Simulation summary

crystal & space group & case & functional & remark & result \\
\hline
nickel monosilicide & Pnma & unsupported 1.34-nm-thick nanosheet with (010) faces, made, number of atomic layers: 8, T: 300 K, transport axis: [001] & PBEsol on rescaled r2SCAN geometries & not checked against measurements & conductance per unit width in the ballistic limit 8.50 G₀/nm; G$_{ballistic}$/A 0.495 ×10¹⁵ S/m²; Sharvin conductance per unit area relative to the bulk value 0.967; CRTA conductivity divided by the bulk value at identical τ 0.652 \\
amorphous In-Ga-Zn-O (In:Ga:Zn = 2:1:2) & - & O atom (bonded to 2 In and 2 Zn; 3.70 Å from the defect) at interstitial H (charge -1; as a hydroxyl; nearest metals Ga at 2.5 Å, Ga at 2.6 Å, Zn at 2.7 Å, Zn at 2.7 Å and Zn at 3.0 Å) & HSE06 on r2SCAN geometries & such values missed their lab check; a learned potential made the glass; it may ionize in a larger cell; metals trap two of the electrons, and in HSE06 such forms are almost never as stable as charge +1; includes a lasting rearrangement of the glass & ¹⁷O quadrupolar coupling constant C_Q -1.84 MHz \\
Si(100)-(2×1), with one OH and one H on each dimer, and every OH on the same side of the row & - & reacted H2O2 (split into 2 × OH (on Si)), coverage 0.85 per nm² & r2SCAN on r2SCAN+rVV10 geometries & other products may be lower & vacuum level with the adsorbate relative to that of the adsorbate-free surface 0.01 eV \\
[WOCl$_2$(OH)(H$_2$O)$_2$] in water & - & distorted octahedron, spin multiplicity 2 & B3LYP-D4/C-PCM with no outer waters & - & length of the O–H bond to the most positive H atom 0.975 Å; zero-point vibrational energy 177.5 kJ/mol; coordination number of W 6 \\
α-Al2O3 & R-3c & vacancy of O next to a vacancy of O, charge +2, atom: Al with 5 O at 1.82 to 1.94 Å, 2.1 Å from the defect & r2SCAN ΔSCF & such values missed their lab check, which had only other elements & Al 2p core-level shift relative to the perfect crystal 0.72 eV; initial-state Al 2p binding-energy shift with respect to the pristine crystal 1.00 eV; screening contribution to the Al 2p binding-energy shift with respect to the pristine crystal -0.28 eV \\
glassy InGaZnO$_4$ & - & O atom (bonded to 3 In and 1 Zn; 2.53 Å from the defect) at an O vacancy holding one H (charge -1; as H on metal; the missing O was bonded to 3 In and 1 Zn; nearest metals Zn at 1.7 Å, In at 2.0 Å, In at 2.3 Å, In at 2.3 Å and Zn at 3.0 Å) & r2SCAN meta-GGA & not checked against measurements; a learned potential made the glass; it may ionize in a larger cell; metals trap two of the electrons, and in HSE06 such forms are almost never as stable as charge +1; without the cell's charged background, about 0.2 eV higher per unit of positive charge; with the core hole its sign may differ & initial-state chemical shift of the O 1s binding energy from its mean in the defect-free film 0.14 eV; O 1s binding energy shift in the initial-state approximation, relative to the same atom without the defect 0.05 eV \\
single Ti atom adsorbed on clean MgO(100) & - & unreacted on the surface & DFT (PBEsol) & the same calculation in r2SCAN+rVV10 missed its lab check & atomic binding energy to the surface, referenced to the atom in vacuum (positive if bound) 1.93 eV \\
gas-phase dissociation YCl2(OEt)⁻ → YCl(OEt)⁻ + Cl & - & - & ωB97M-V//ωB97X-D3(BJ) & not checked against measurements & dissociation energy at 0 K 5.25 eV \\
Ni(Me-amd) adsorbed on Al/Ni-terminated NiAl(110) precovered with 5.3 Al(CH3) per nm² & - & 0.94 nm² cell, Me-amd: N,N'-dimethylacetamidinate & rev-vdW-DF2 & an adsorbed state may be short-lived & length of the C–C bond in the adsorbed state 1.50 Å \\
Ca and Ti co-doped wurtzite AlN (8.33% and 8.33% of cation sites, respectively) & - & (0001)-oriented film at +2% biaxial strain, single Al$_{40}$Ca$_4$Ti$_4$N$_{48}$ special quasirandom structure & r2SCAN+rVV10 & this method missed its lab check & k$_t$^2 15.4 % \\
bare W(110) & - & reaction HfCl4 → HfCl3* + Cl* at a full inhibitor layer of benzaldehyde (bound by benzaldehyde → C7H5O* + ½ H2; 2.0 per nm²), less one molecule per cell,, 1.48 nm² cell & r2SCAN+rVV10 & not checked against measurements & transition-state energy relative to the separated reactants -2.90 eV; activation energy E$_a$ referenced to the adsorbed state 0.08 eV; shift of the transition-state energy by the inhibitor, inhibited less uninhibited surface, each at its best site 0.12 eV; reaction energy to the adsorbed products, relative to the separated reactants -3.03 eV \\
Co & P63/mmc & interstitial F at the basal ⟨a⟩ edge dislocation, Burgers vector 1/3⟨11-20⟩, line along ⟨1-100⟩, glide plane (0001), one defect per 8.7 Å of line & RPBE & the same calculation in r2SCAN missed its lab check in other metals & E$_b$ to the dislocation, positive if attractive 1.30 eV \\
Cl on O's site in amorphous In-Zn oxide (In:Zn = 1:2) & - & at an O site originally bonded to Zn at 1.88 Å, In at 2.03 Å, In at 2.05 Å & HSE06 hybrid DFT & a learned potential made the glass; not checked against measurements; one site in one model; the ion has left its site, so it's more like an interstitial near a neutral vacancy; includes a lasting rearrangement of the glass & (+/-) thermodynamic transition level below the conduction band edge -0.52 eV \\
the reaction CNC(CH3)NCHO* → CNC(CH3)NCO* + H* on Ir(111) & - & - & r2SCAN+rVV10//rev-vdW-DF2 & the same calculation in rev-vdW-DF2 missed its lab check & activation energy from the adsorbed reactant 0.79 eV \\
isolated K atom on substrate-free 1H-MoS$_2$ single layer with two side-by-side through-thickness S divacancies & - & at the saddle point for penetration through the sheet & r2SCAN+rVV10 & - & energy penalty for distorting the sheet 2.60 eV \\
HCl adsorbed on the hydroxylated (10$\bar{1}$0) surface of wurtzite ZnO carrying 3.0 terminal OH, 3.0 bridging OH and 3.0 H$_2$O per nm² & - & non-dissociative adsorption, θ = 0.75 nm⁻² & r2SCAN+rVV10 & at best metastable, as a reacted form is lower in r2SCAN+rVV10 & Q$_{Bader}$(adsorbate), net -0.05 e; vacuum level shift upon adsorption 0.30 eV \\
removal of one hydrogen atom from an isolated LaHCl$_2$ molecule to leave LaCl$_2$ & - & - & B2GP-PLYP-D3(BJ)//ωB97X-D3(BJ) & not checked against measurements & dissociation energy at 0 K 2.73 eV \\
amorphous In-Ga-Zn-O (In:Ga:Zn = 1:1:4) & - & Zn atom (bonded to 4 O at 1.93 to 2.00 Å), pristine, quenched model 2 & HSE06 on r2SCAN geometries & such values missed their lab check; a learned potential made the glass & electric quadrupole interaction constant C_Q(⁶⁷Zn) -7.1 MHz \\
4H-silicon carbide & - & $\mathrm{Be_{C}}$ defect, C_k site, net magnetic moment 3 μB when the charge is +1 and 2 μB when it is 0 & HSE06 hybrid DFT & one charge is never the lowest (negative U); the same atoms are lower as another defect; the spin is unsure; from an extrapolated curve; such barriers missed their lab check, and real ones can be far lower & height of the crossing point above the initial-state minimum in the configuration coordinate diagram, electron capture at q = +1 1.46 eV \\
c-boron phosphide & - & $\mathrm{Sb_{B}}$ defect, q = +1, 1 unpaired spin, defect density 1e20 cm⁻³, without phonon-carrier scattering & PBEsol (partly with r2SCAN force constants) + T-matrix and Boltzmann transport & the same calculation in r2SCAN missed its lab check on dopants that give free carriers; leaves out scattering by the defect's spin or reorientation; from a small supercell, whose images affect the defect strongly & average inverse relaxation time for phonon-defect scattering at 1.5 THz (force-constant change ΔK only) 0.15 ns⁻¹; average inverse relaxation time for phonon-defect scattering at 2 THz (force-constant change ΔK only) 0.53 ns⁻¹; average inverse relaxation time for phonon-defect scattering at 3 THz (force-constant change ΔK only) 3.8 ns⁻¹; average inverse relaxation time for phonon-defect scattering at 4 THz (force-constant change ΔK only) 50 ns⁻¹; average inverse relaxation time for phonon-defect scattering at 6 THz (force-constant change ΔK only) 80 ns⁻¹; average inverse relaxation time for phonon-defect scattering at 8 THz (force-constant change ΔK only) 110 ns⁻¹ \\
amorphous In-Ga-Zn oxide (In:Ga:Zn = 1:1:2) & - & O atom (bonded to 1 Ga and 3 Zn at 1.85 to 2.24 Å), defect-free, quenched sample 6 & r2SCAN meta-GGA & such values missed their lab check; a learned potential made the glass & ¹⁷O quadrupolar coupling constant C_Q -2.79 MHz; quadrupolar asymmetry 0.78 \\
bare Ru(0001) slab & - & reaction HfCp(NMe2)3 → C11H22HfN3* + H* (by C-H scission; HfCp(NMe2)3 = (cyclopentadienyl)tris(dimethylamido)hafnium) at a full inhibitor layer of acetic acid (bound by AcOH → C2H3O2* + ½ H2; 7.6 per nm²), less one molecule per cell,, 1.57 nm² surface unit cell & rev-vdW-DF2//r2SCAN+rVV10 & not checked against measurements; a product has no bond to the surface, and might desorb & reaction energy to the adsorbed products, relative to the separated reactants 0.54 eV \\
dissociative electron ionisation of isolated AlH$_3$(OH$_2$) (products: AlH$_3$, H$_2$O⁺, 2 e⁻) & - & - & ωB97M-V//ωB97X-D3(BJ) & not checked against measurements & thermodynamic threshold energy at 0 K 13.23 eV \\
reaction Al(N(CH3)2)* + H* → Al* + HN(CH3)2* on Al-terminated Al3Ta(110) & - & - & harmonic transition-state theory on r2SCAN+rVV10//rev-vdW-DF2 & the same calculation in rev-vdW-DF2 missed its lab check on barriers; a lower minimum lies just before the saddle & log10 of the forward rate constant in s⁻¹ at 200 °C, per site at unit coverages 2.9; log10 of the forward rate constant in s⁻¹ at 300 °C, per site at unit coverages 4.9; log10 of the forward rate constant in s⁻¹ at 400 °C, per site at unit coverages 6.3 \\